## bare Si(001)-2×1, band of the antisymmetric Si-H stretch of SiH2 bonded to C and Ge (one mode per cell) at the reacting site after the step SiH3CH3(g) → SiH2CH3* + H* (at neighbouring atoms of two dimers in one row (bare Si and bare Ge)), 2.4 nm² surface cell
rev-vdW-DF2 results
remark: the product may have lower forms
mean bond length ⟨r⟩ of the stretching bonds: 1.496 Å

## α-cristobalite SiO2(101) with 4.9 single silanols per nm², band of the symmetric C-H stretch of CH3 bonded to In (2 modes per cell) at the reacting site after the step O-H* + InMe3 → O-InMe2* + CH4, 1.6 nm² cell
rev-vdW-DF2 results
remark: the product may have lower forms
mean bond length ⟨r⟩ of the stretching bonds: 1.099 Å